At the HSE06 level, interstitial H near the interface of amorphous Y2O3 on amorphous SiO2 (3.7 Å into the amorphous Y2O3 from interface 1, bonded to 1 O at charge +1, bonded to 3 Y at charge -1) (remark: one site in one model; the H stays a proton, with its electrons on the stack's own atoms; this method missed its lab check) shows an isotropic Y-89 hyperfine coupling of the atom with the most spin (charge state 0) of -100.7 MHz.